Formula & Space group & Case & Functional & Remark & ΔH$_f$ [eV/atom] \\
\hline
Sn4Pb2S3Te3 & Pm & - & LDA & doubtful: it includes the strain energy of another functional's geometry & -0.4 \\
Fe$_2$PtNiSi$_4$ & Amm2, #38 & - & r²SCAN & - & -0.3 \\
ZrHfCu & P4/mmm & - & PET-OMat-S (machine-learned potential) & - & -0.1 \\
Pb$_2$B$_2$SiO$_7$ & P-42$_1$m, #113 & - & LDA & doubtful: it includes the strain energy of another functional's geometry & -2.3 \\
TeAsI & C2, #5 & - & LDA & doubtful: it includes the strain energy of another functional's geometry & -0.2 \\
RbKBa$_2$P$_2$ & P-4m2, #115 & - & AM05 & - & -0.6 \\
RbSrRhF$_6$ & F-43m, #216 & - & MS2 & doubtful: it includes the strain energy of another functional's geometry & -2.6 \\
Ca$_2$USb$_2$O$_{10}$ & C2/m, #12 & - & r2SCAN+D3(BJ) & - & -2.4 \\
La4Ni8AgAuSb6 & I-42m & - & r²SCAN & - & -0.7 \\
ZrTaI$_6$ & P-31m, #162 & - & LDA & doubtful: it includes the strain energy of another functional's geometry & -1.0 \\
Li$_3$CuCl$_6$ & R3, #146 & - & r²SCAN & - & -1.4 \\
Zr$_2$I$_5$Br & Amm2, #38 & - & vdW-DF3-opt2 & - & -1.4 \\
H$_8$TiP$_2$F$_6$ & P-3m1, #164 & - & rev-vdW-DF2 & - & -1.4 \\
Sn3SeTe2 & C2/c & - & SOGGA & - & -0.3 \\
Ca$_2$Pt$_2$Li & Immm, #71 & - & r2SCAN+SOC & - & -0.8 \\
Cd$_8$S$_6$TeSe & Pm, #6 & - & WC & doubtful: it includes the strain energy of another functional's geometry & -0.6 \\
CuGeOS & P4/nmm & - & r2SCAN+rVV10 & - & -0.6 \\
Mn$_4$AuC$_2$As & P-6m2, #187 & - & PBEsol & - & -0.1 \\
Ta$_2$WMoCo$_8$ & P3m1, #156 & - & r2SCAN+rVV10 & - & 0.0 \\
C$_3$H$_7$NO$_2$Te & P2$_1$2$_1$2$_1$, #19 & - & HSE06+D3(BJ) & doubtful: it includes the strain energy of another functional's geometry & -0.4 \\
Nb$_2$Ru & I4/mmm, #139 & - & PET-OMAD-S (machine-learned potential) & - & -0.2 \\
TiRh$_2$Al & Fm-3m, #225 & - & LAK & - & -1.0 \\
MgSnSi2O6 & R-3 & R3 order with 25% unlike pairs & r2SCAN+rVV10 & - & -2.7 \\
PbReF$_6$ & R-3, #148 & - & LDA & doubtful: it includes the strain energy of another functional's geometry & -2.3 \\